First-principles data

Sb3GaSe4Te2 [Cm, No. 8], 2D sheet, layer count 2
functional: rev-vdW-DF2
remark: doubtful
work function: 5.0 eV

KLaHf2O6 [I-42m, No. 121], (100)-oriented surface, film thickness 8.5 Å
functional: DFT (r2SCAN)
electron affinity: 2.0 eV

HfCoNiSi2 [I-4m2, No. 119]
functional: DFT-PBEsol
lattice constant a: 3.682 Å
lattice constant c: 9.648 Å
density: 8.946 g/cm³
mean distance to the nearest neighbour: 2.356 Å
shortest distance between two atoms: 2.233 Å

SrSO3 [P21/m], (010) surface, 10.5 Å film
functional: vdW-DF2
surface energy: 0.8 J/m²

TiNiSi2 [P4/mmm], Zr substituting for Ti, 12.5% Zr
functional: DFT-PBEsol
lattice constant a: 3.788 Å
lattice constant c: 3.533 Å
mean distance from the doped site to its 12 nearest neighbours: 2.711 Å
change in volume per atom: 1.977 %

In4Ga2TeSe5 [Cm, No. 8], 2D sheet, layer count 2
functional: r2SCAN+D3(BJ)
computed smallest direct gap: 1.365 eV

TiSeTe, Sb_Te defect in a sheet, substituted fraction x = 1/12
functional: DFT-PBE
lattice constant a: 3.637 Å
height between the outermost atoms: 3.404 Å
mean distance from the doped site to its 3 nearest neighbours: 2.906 Å
change in area per atom: -1.065 %

AgPS3 [C2/m], (110) surface, 11.3 Å film
functional: vdW-DF-cx
electron affinity: 4.1 eV